## Ge7SSe5Te [R3m]
DFT-r2SCAN results
remark: doubtful: it relaxed to a cell whose proportions differ from the given one's by over 8%
electron band mass: 0.25 m_e